{"formula": "HfIrCo4", "sg": "F-43m, No. 216", "xc": "TM", "density of states within about 0.2 eV of the Fermi energy [states/eV per atom]": 1.118, "electron spin polarization in an energy window around EF [%]": -59.12, "largest atomic spin magnetic moment [Bohr magnetons]": 1.559}